Task: estimate the PBE result for In3AlP2Sb2 (R3m, no. 160) (uniaxially strained by +1% along [11-20]).
Answer: energy relative to the unstrained cell 0.447 meV/atom and uniaxial stress, positive in tension 0.553 GPa

Q: What does MACE-MPA-0 (machine-learned potential) give for thortveitite-type Y2Si2O7 (uniaxially strained by -0.5% along [001])?
A: The energy relative to the unstrained cell is 0.117 meV/atom and the uniaxial stress, positive in tension is -0.562 GPa.